First-principles data

compound & system & method & average adsorption energy per adsorbate at a coverage of 15.5 nm⁻² (negative if bound) [eV] \\
\hline
adsorbed CO on the (10-15) surface of ruthenium & 1.35 nm² surface supercell & optB88-vdW//rev-vdW-DF2 & -1.41 \\